Simulation summary

Formula	Symmetry	Case	Theory	Remark	Result
SnTe2	#227	under biaxial strain of +3% in the (001) plane	AM05	doubtful: it includes the strain energy of another functional's geometry	energy relative to the unstrained cell -1.355 meV/atom
Cd4Se3Te	P3m1	+2.4% biaxial strain in the (0001) plane	LDA	-	energy relative to the unstrained cell 8.569 meV/atom; mean in-plane stress, positive in tension 1.933 GPa
BiInO3	#155	+0.75% [1-100]/[11-20] shear strain	PET-OMat-S (machine-learned potential)	-	energy relative to the unstrained cell 0.128 meV/atom; shear stress 0.364 GPa
ZnCdSSe	#6	+2% strain along the [010] axis, no transverse cell relaxation	PET-OMAD-S+D3(BJ) (machine-learned potential)	-	energy relative to the unstrained cell 2.828 meV/atom; uniaxial stress, positive in tension 1.973 GPa
Ca2ZnO3	#71	under biaxial strain of +2.4% in the (001) plane	PET-OMat-S (machine-learned potential)	-	energy relative to the unstrained cell 10.60 meV/atom; mean in-plane stress, positive in tension 5.382 GPa
LiCaAlP2	#47	-2.25% equibiaxial strain in (001), other strain components zero	PET-MAD-S 1.6 (machine-learned potential)	-	energy relative to the unstrained cell 8.349 meV/atom; mean in-plane stress, positive in tension -2.631 GPa
Mg2ZnO3	#139	+1.6% strain along the [100] axis, no transverse cell relaxation	LDA	-	energy relative to the unstrained cell 2.427 meV/atom; uniaxial stress, positive in tension 5.208 GPa
ZnS	P3m1	+1.6% uniaxial strain along [1-100]	r2SCAN	-	energy relative to the unstrained cell 1.506 meV/atom; uniaxial stress, positive in tension 1.610 GPa
Zr4RuPt3Si4	#6	uniaxially strained by +3% along [010]	SevenNet-0 (machine-learned potential)	-	energy relative to the unstrained cell 3.493 meV/atom; uniaxial stress, positive in tension 2.289 GPa
rutile (TiO2)	-	under biaxial strain of -0.75% in the (001) plane	MACE-MPA-0+D3(BJ) (machine-learned potential)	-	energy relative to the unstrained cell 1.282 meV/atom; mean in-plane stress, positive in tension -2.640 GPa
CsCl-type CsI	#221	under biaxial strain of -2.4% in the (110) plane	PBEsol	-	energy relative to the unstrained cell 4.966 meV/atom; mean in-plane stress, positive in tension -0.750 GPa
Zn3CdS2SeTe	#8	under biaxial strain of +1.5% in the (001) plane	PBEsol	-	energy relative to the unstrained cell 3.102 meV/atom; mean in-plane stress, positive in tension 1.519 GPa
wurtzite LiCl	-	-2.4% equibiaxial strain in (0001), other strain components zero	PBEsol	-	energy relative to the unstrained cell 5.173 meV/atom; mean in-plane stress, positive in tension -1.585 GPa
Cd4Hg2SSe5	#156	+1% strain along the [0001] axis, no transverse cell relaxation	LDA	-	energy relative to the unstrained cell 0.670 meV/atom; uniaxial stress, positive in tension 0.939 GPa
rock-salt NaBr	Fm-3m	+3% biaxial strain in the (001) plane	PBEsol	-	energy relative to the unstrained cell 6.554 meV/atom; mean in-plane stress, positive in tension 1.236 GPa
alpha-quartz-type GaAsO4	-	under biaxial strain of +1.5% in the (11-20) plane	PBE	-	energy relative to the unstrained cell 1.200 meV/atom; mean in-plane stress, positive in tension 1.087 GPa
Bi2O2Se	#139	uniaxially strained by -1.6% along [001]	PBEsol	-	energy relative to the unstrained cell 1.753 meV/atom; uniaxial stress, positive in tension -1.768 GPa
beta-tridymite SiO2	#194	under biaxial strain of +1.6% in the (10-10) plane	BKS (force field)	-	energy relative to the unstrained cell 6.628 meV/atom; mean in-plane stress, positive in tension 3.909 GPa
α-NaOH	-	-4.5% strain along the [010] axis, no transverse cell relaxation	PBE	-	energy relative to the unstrained cell 2.369 meV/atom; uniaxial stress, positive in tension -1.236 GPa
ordered Ge0.5Si0.5O2	#65	under biaxial strain of +1.5% in the (001) plane	PBE+D3	-	energy relative to the unstrained cell 4.659 meV/atom; mean in-plane stress, positive in tension 5.403 GPa
GeSi2O6	#21	+1.6% equibiaxial strain in (001), other strain components zero	PBE	doubtful: it includes the strain energy of another functional's geometry	energy relative to the unstrained cell -7.851 meV/atom
spinel LiZnNbO4	-	under biaxial strain of -0.5% in the (100) plane	PBEsol	-	energy relative to the unstrained cell 0.466 meV/atom; mean in-plane stress, positive in tension -1.091 GPa
ordered W0.125Mo0.875N	#187	under biaxial strain of -0.8% in the (0001) plane	PET-OMat-S (machine-learned potential)	-	energy relative to the unstrained cell 2.873 meV/atom; mean in-plane stress, positive in tension -5.747 GPa
Bi2Sb4Te9	P-3m1	-4.5% biaxial strain in the (0001) plane	PET-MAD-S 1.6+D3(BJ) (machine-learned potential)	-	energy relative to the unstrained cell 28.33 meV/atom; mean in-plane stress, positive in tension -3.185 GPa
AlH3	R-3c	-1.5% biaxial strain in the (10-10) plane	revPBE	-	energy relative to the unstrained cell 2.358 meV/atom; mean in-plane stress, positive in tension -1.554 GPa
BAs	#194	under biaxial strain of +0.5% in the (0001) plane	LDA	-	energy relative to the unstrained cell 1.220 meV/atom; mean in-plane stress, positive in tension 2.321 GPa
Si5C3Ge2	#8	uniaxially strained by +1.2% along [001]	PBEsol	doubtful	energy relative to the unstrained cell 1.564 meV/atom
NbP	#109	under biaxial strain of -0.75% in the (100) plane	PBEsol	-	energy relative to the unstrained cell 1.903 meV/atom; mean in-plane stress, positive in tension -2.507 GPa
B1 NaCl	-	+2% strain along the [001] axis, no transverse cell relaxation	LDA	-	energy relative to the unstrained cell 1.731 meV/atom; uniaxial stress, positive in tension 1.281 GPa
Mn3TeO6	#148	+2% equibiaxial strain in (0001), other strain components zero	MACE-MPA-0 (machine-learned potential)	not the ground state	energy relative to the unstrained cell 9.194 meV/atom; mean in-plane stress, positive in tension 5.471 GPa
ZrO2	#137	under biaxial strain of -1% in the (001) plane	rigid-ion Morse (force field)	doubtful	energy relative to the unstrained cell 5.291 meV/atom; mean in-plane stress, positive in tension -7.822 GPa
ordered Hf0.5Ti0.5O2	#47	+2.25% [100]/[001] shear strain	PET-OMat-S (machine-learned potential)	-	energy relative to the unstrained cell 1.856 meV/atom; shear stress 2.265 GPa